{"formula": "Ga6P3AsSb2", "sg": "P3m1, no. 156", "case": "neutral v_{Ga} (site 1 of 6), 36-atom supercell, referenced to the pure elements", "xc": "HSE06 hybrid DFT", "remark": "doubtful: it includes the strain energy of another functional's geometry", "E_form [eV]": 2.92}
{"formula": "MgScPt4Si2", "sg": "Amm2, no. 38", "case": "neutral Sc_{Pt} (site 1 of 2), 24-atom supercell, referenced to the pure elements", "xc": "GGA-PBEsol", "E_form [eV]": 1.03}
{"formula": "Cs2NaAsBr6", "sg": "Fm-3m, no. 225", "case": "neutral Br_{i}, 30-atom supercell, referenced to the pure elements", "xc": "HSE06 hybrid DFT", "remark": "doubtful: it includes the strain energy of another functional's geometry", "E_form [eV]": 1.59}
{"formula": "Sc6CoAg2", "sg": "Amm2", "case": "neutral Sc vacancy (site 4 of 4), 27-atom cell, from the pure elements", "xc": "HSE06 hybrid DFT", "remark": "doubtful: it includes the strain energy of another functional's geometry", "E_form [eV]": 1.71}